First-principles data

* Li2MgSnS4 (P2/m): HSE06 hybrid DFT atomic volume 17.9 Å³/atom
* YTiGe (P4/nmm): r2SCAN+SOC near-Fermi-level density of states (DOS, window half-width ≈ 0.2 eV) 0.931 states/eV per atom